Calculated properties

crystal & system & method & remark & energy barrier for migration along [$\bar{1}$01] of the pair formed by Mo on an Ir site and an Ir vacancy [eV] & energy barrier for migration along [1$\bar{2}$1] of the pair formed by Mo on an Ir site and an Ir vacancy [eV] \\
\hline
Mo diffusion along the coincidence interface of Ir(111) with Si-terminated 3C-SiC(111) & matched at 4:3 surface cells, rotated by 30°, SiC strained by 1.9% and 1.9% & PBEsol & the same calculation in r2SCAN missed its lab check; an idealized interface & 3.17 & 3.17 \\